First-principles data

DFT (r2SCAN) gives a Te dopant on a Se site (Te_Se) in rock-salt scandium monoselenide (space group Fm3̄m) (sublattice concentration 1/16) a substitution energy E_sub of 1.27 eV.
hybrid DFT (HSE06) gives a W dopant on a Ti site (W_Ti) in cubic Fe₃TiC (space group Pm3̄m) (sublattice concentration 1/8) a substitution energy E_sub of 2.40 eV.